Simulation summary

With MACE-MPA-0 (machine-learned potential), we obtain for Si3GeSn2 (space group P3m1) a volume of 25.6 Å³/atom.
Calculations on HgZnSeS (space group Cc) (+1.2% uniaxial strain along [010]) with Stillinger-Weber (force field) yield a lowest optical phonon at the zone centre (negative if imaginary) of 77.74 cm⁻¹.
With EAM (force field), we obtain for Ti3MoCuNi (space group I4/mmm) (remark: doubtful: the cell and its end members may not have kept one structure) an energy of mixing from Ti3MoCu2 and Ti3MoNi2 in the P4/mmm structure of 0.801 meV/atom.
With PET-OMat-S (machine-learned potential), we obtain for BaLaCu4 (space group P6/mmm) a volume of 22.9 Å³/atom.
With PBEsol, we obtain for LiRh2Ge (space group Fm-3m) (at the lattice parameters of LiCu2Ge) an electron-phonon coupling constant λ of 0.115 and an electrons' mean free path at 300 K of 33.92 nm.
With mBEEF, we obtain for VRh3Ga2 (space group P4/mmm) a formation energy of -0.70 eV/atom.
Calculations on Ta2TiWC3 (space group R3m) with OFR2 yield a density of states within about 0.2 eV of the Fermi level of 0.485 states/eV per atom.
With r2SCAN-L, we obtain for copper(II) metasilicate (CuSiO3) (space group Pmma) (biaxial ε∥ = -1%, (001) plane) (remark: not the ground state) a net magnetic moment of 0.20 μB/atom.